Calculations on cubic YZn(111) on top of fluorite CaF2(111) with r2SCAN+rVV10 (remark: this method failed a lab check: work of separation) yield a work per unit area to separate the interface into two free surfaces of 0.617 J/m². With r2SCAN+rVV10, we obtain for cubic ScS(100) on top of orthorhombic NiGe(011), coincidence cell 2 a work per unit area to separate the interface into two free surfaces of 1.50 J/m², a shortest nearest-neighbour distance across the interface of 2.65 Å and a contact potential difference Φ(ScS) − Φ(NiGe) of -1.97 eV. Calculations on Fm-3m SrCl2(111) on R3m InGaZnO4(11-20) with r2SCAN+rVV10 with HSE06 band edges yield a valence-band offset (SrCl2 minus InGaZnO4) of -0.428 eV and a conduction-band offset (SrCl2 minus InGaZnO4) of 3.23 eV. Calculations on β-PbF2(111)/monoclinic ZrSe3(001) with r2SCAN+rVV10 with HSE06 band edges yield a valence-band offset (PbF2 minus ZrSe3) of -1.34 eV and a conduction-band offset (PbF2 minus ZrSe3) of 3.14 eV. Calculations on In0.3125Ga0.6875As/AlAs0.75Sb0.25 on In0.25Al0.75As(001) with HSE06 + spin-orbit coupling yield a conduction-band offset (AlAs0.75Sb0.25 minus In0.3125Ga0.6875As) of 0.603 eV, a valence-band offset (In0.3125Ga0.6875As minus AlAs0.75Sb0.25) of 0.208 eV, a computed band gap of In0.3125Ga0.6875As of 0.801 eV and a computed band gap of AlAs0.75Sb0.25 of 1.61 eV. With r2SCAN+rVV10, we obtain for rock-salt KH(100) on top of tetragonal K2MgH4(001) a work per unit area to separate the interface into two free surfaces of 0.414 J/m², a shortest nearest-neighbour distance across the interface of 2.75 Å and an interface dipole barrier of -0.224 eV. Calculations on rhombohedral MoB2(01-12) on top of cubic BaSnO3(100) with r2SCAN+rVV10 yield a shortest nearest-neighbour distance across the interface of 1.46 Å and an interface dipole barrier of 0.206 eV. Calculations on monoclinic BiO2(100) on top of rhombohedral Ga2O3(01-12) with r2SCAN+rVV10 yield a work per unit area to separate the interface into two free surfaces of 0.770 J/m², a shortest nearest-neighbour distance across the interface of 2.04 Å and an interface dipole barrier of -1.65 eV. With r2SCAN+rVV10, we obtain for cubic RbCaF3(100) on top of trigonal B2O3(01-11) a work per unit area to separate the interface into two free surfaces of 0.855 J/m², a shortest nearest-neighbour distance across the interface of 1.44 Å and an interface dipole barrier of -1.73 eV. Calculations on zirconium rhenium silicide (ZrReSi) (P-62m) with r²SCAN yield a compression modulus of 221 GPa. Calculations on the GaN–amorphous Si0.9P0.1O2.05 interface with r2SCAN with hybrid band edges (remark: a learned potential made the glass) yield a valence-edge offset (barrier for holes from GaN into Si0.9P0.1O2.05) of 2.55 eV. With r2SCAN+rVV10, we obtain for Fm-3m Cu(111) on Pm-3m HoHg(111) a work per unit area to separate the interface into two free surfaces of 2.60 J/m², a shortest nearest-neighbour distance across the interface of 2.63 Å and a contact potential difference Φ(Cu) − Φ(HoHg) of 0.858 eV.